r2SCAN+SOC predicts that tungsten replacing niobium (WNb) (site 1 of 5) in tetragonal intermetallic Nb14MoRh (P4/mmm) (1/28 substitution) has an electronic DOS in a window of about ±0.4 eV centered on the Fermi energy of 0.993 states/eV per atom.

WC predicts that As substituting for S in RbKS (Pnma) (1 in 8) has a net spin magnetisation per cell of 1 μB and a maximum spin magnetic moment on a single atom of 0.692 μB.

PBEsol0 predicts that trigonal indium gallium antimonide InGa3Sb4 (P3m1) has a calculated largest gap near E_F of 1.019 eV and a calculated energy gap between occupied and unoccupied states of 1.019 eV. Measurements on Ga0.75In0.25Sb (alloy, F-43m) find a band gap of 0.5 eV (polycrystal, 300 K, electrical and optical).

r2SCAN+D3(BJ) gives a neutral copper interstitial (Cu_i) in triclinic ZrBr2I2 (P-1) (30-site supercell, all Δμ = 0 relative to the elemental phases) an E_f of 1.47 eV.

TM predicts that a (001) surface slab of intermetallic ZrAuAl2 (film thickness ~13 Å, plane indexed on the ordered lattice, In replacing the outermost Al atoms) has an electronic DOS in a window of about ±0.2 eV centered on the Fermi energy of 0.687 states/eV per atom.

PBEsol+DMFT predicts that orthorhombic MnCu2SiS4 (Pmn21) has a maximum PM-phase persistent d-shell moment of 4.771 μB and a largest instantaneous d-shell magnetic moment of 4.796 μB.

BEEF-vdW gives a neutral vacancy on the tellurium sublattice (VTe) in a sheet of ZrSeTe (48-atom supercell) (remark: doubtful) a vacuum work function of 5.01 eV.

DFT (r2SCAN) predicts that a neutral vacancy on the scandium sublattice (VSc) (3-fold site) in hexagonal Sc3GeN2 (P63/mmc) (36-site supercell, all Δμ = 0 relative to the elemental phases) has an E_f of 3.96 eV.